1. Co₃N₄W (210) [No. 31]: PET-MAD adsorption energy of intact NH₃ from a machine-learned potential, with geometries optimized by the same potential -1.27 eV
2. AsCu₃Se₄ (102) [No. 121]: r²SCAN WF 5.37 eV